Calculated properties

When the neutral Rh vacancy in YRhZn$_4$ (F$\bar{4}$3m) (24-site supercell, all Δμ = 0 relative to the elemental phases) is calculated with DFT-LDA (remark: doubtful: it includes the strain energy of another functional's geometry), the E$_f$ is 2.94 eV.